{"formula": "orthorhombic gallium(II) sulfide", "sg": "Fmm2, No. 42", "xc": "SevenNet-l3i5+D3(BJ) (machine-learned potential)", "lowest optical phonon at the zone centre (negative if imaginary) [cm⁻¹]": 55.19}
{"formula": "Sr2ZrTiO6", "sg": "C2/m", "xc": "DFT (PBEsol)", "lowest optical phonon at the zone centre (negative if imaginary) [cm⁻¹]": 60.80, "mean electronic relative permittivity": 5.363, "long-wavelength refractive index (mean over directions)": 2.316}